Calculated properties

r2SCAN gives dry ice (CO2) a total magnetic moment per atom of 0.00 μB per atom.
r2SCAN predicts that C2ScV in P63/mmc has a total magnetic moment per atom of 0.00 μB per atom.
r²SCAN+rVV10 gives CsPH2 in Amm2 a total magnetic moment per atom of 0.00 μB per atom.
HSE06 predicts that KNbSe2 in P63/mmc has a total magnetic moment per atom of 0.00 μB per atom.